{"formula": "InGaZnO4 quenched into the amorphous state at 270 K ps⁻¹", "case": "O atom (bonded to 1 In, 1 Ga and 1 Zn; 3.69 Å from the defect) at interstitial H (charge -1; as a hydroxyl; nearest metals Ga at 2.5 Å, Ga at 2.6 Å, Zn at 2.6 Å, In at 2.7 Å and Ga at 2.8 Å)", "xc": "LAK on r²SCAN geometries", "remark": "such values missed their lab check; a learned potential made the glass; it may ionize in a larger cell; metals trap two of the electrons, and in HSE06 such forms are almost never as stable as charge +1; includes a lasting rearrangement of the glass", "quadrupole coupling C_Q of ¹⁷O [MHz]": -4.02}